DFT results

compound & space group & theory & remark & enthalpy of mixing ΔH$_{mix}$ from the I4mm end members K$_2$BrClF$_2$ and K$_2$IClF$_2$ [meV per atom] \\
\hline
K$_4$IBrCl$_2$F$_4$ & Amm2 & r2SCAN-L & doubtful: it includes the strain energy of another functional's geometry & -0.670 \\